DFT results

| Compound | Space group | System | Method | Remark | Surface energy γ [J/m^2] |
|---|---|---|---|---|---|
| Ru5ZrSc4 | P4/mmm, No. 123 | (110) face, 6.8 Å thick film | MACE-MPA-0 (machine-learned potential) | - | 1.92 |
| CuPd3 | P6_3/mmc, No. 194 | (10-10) face, 9.3 Å thick film | HSE06 | doubtful: it includes the strain energy of another functional's geometry | 1.36 |
| AuYSrSe3 | P2_1/m, No. 11 | (010) face, 8.2 Å thick film | r2SCAN+D3(BJ) | - | 0.70 |
| Mn2Rh3Sb | P-3m1 | (10-10) surface, 15.0 Å film | SevenNet-0 (machine-learned potential) | - | 1.60 |
| In4AgRh5 | P4/mmm, No. 123 | (101) face, 6.2 Å thick film | PBEsol | - | 2.02 |
| V2Mo5 | C2/m | (001) surface, 13.6 Å film | r2SCAN+rVV10+SOC | doubtful: it includes the strain energy of another functional's geometry | 3.80 |
| IrCs2OCl5 | Cmcm, No. 63 | (001) face, 8.6 Å thick film | HSE06 | - | 0.07 |
| Ni5Pd | P-6m2, No. 187 | (11-20) face, 6.3 Å thick film | PBEsol | - | 2.27 |
| V5GaAl2 | I4/mmm | (100) surface, 9.1 Å film | r2SCAN+SOC | doubtful: it includes the strain energy of another functional's geometry | 2.13 |
| La5BaSb6 | C2/m, No. 12 | (010) face, 20.8 Å thick film | BEEF-vdW | doubtful: it includes the strain energy of another functional's geometry | 0.86 |
| BiIn3Te4 | I4/mmm, No. 139 | (100) face, 15.6 Å thick film | HSE06 | doubtful: it includes the strain energy of another functional's geometry | 0.22 |
| CaMnNiP2 | I-4m2 | (100) surface, 7.5 Å film | PBEsol | - | 1.64 |
| HT-PtTiGe | Pnma, No. 62 | (001) face, 3.7 Å thick film | MACE-MPA-0 (machine-learned potential) | - | 1.49 |
| Al4NiPtRu2 | P4/mmm, No. 123 | (110) face, 4.3 Å thick film | PBEsol | - | 2.24 |
| Pt12W | Im-3, No. 204 | (001) face, 11.1 Å thick film | EAM (force field) | - | 2.42 |
| AgYS2 | P3m1, No. 156 | (11-20) face, 4.0 Å thick film | PET-OMat-S (machine-learned potential) | - | 0.42 |